Crystal & System & Method & Remark & Result \\
\hline
bixbyite In2O3 & Ni_{i} center & r2SCAN & - & shortest Ni–O separation, defect charge +4 1.93 Å; shortest Ni–O separation, defect charge +3 1.93 Å; shortest Ni–O separation, defect charge +2 2.08 Å \\
In-Ga-Zn oxide (amorphous, 2:3:1 metal atomic ratio) & O atom (bonded to 1 In and 2 Ga; 3.36 Å from the defect) at an O vacancy (charge 0; the missing O was bonded to 2 In and 1 Ga; nearest metals In at 2.2 Å, In at 2.3 Å, Ga at 2.9 Å, In at 3.0 Å and Zn at 3.4 Å) & HSE06 on r2SCAN geometries & such values missed their lab check; a learned potential made the glass; it may ionize in a larger cell; the sign means little, as η is near 1 & nuclear quadrupole coupling constant C_Q of ¹⁷O -5.37 MHz \\